Within VASP (PBE, half hole), the NC–Si–O–Si–H surface dimer under +0.5% strain is found to have a shift of the nitrogen 1s core level of -1.07 eV and a ΔE_B(Si 2p) of the left atom of 1.38 eV.
H–Si(NH)–O–Si–Cl dimers was studied in r²SCAN ΔSCF with a full core hole, where its shift of the nitrogen 1s core level equals -1.16 eV and its ΔE_B(Si 2p) of the left atom equals 1.31 eV.
the oxygen-bridged dimer HO–Si(O)–O–Si–NH₂ at a strain of −1% was studied in VASP (PBE, half hole), where its shift of the nitrogen 1s core level equals -0.18 eV and its ΔE_B(Si 2p) of the left atom equals 2.10 eV.
the dimerized surface of H₂N–Si–Si–F units strained by +2% was studied in VASP (PBE, initial state), where its shift of the nitrogen 1s core level equals -0.31 eV.
the O-bridged dimer structure HO-Si-O-Si-CN was studied in Quantum ESPRESSO (PBE, equivalent core), where its shift of the nitrogen 1s core level equals -1.26 eV, its ΔE_B(Si 2p) of the left atom equals 1.63 eV and its right-atom Si 2p core level shift equals 1.63 eV.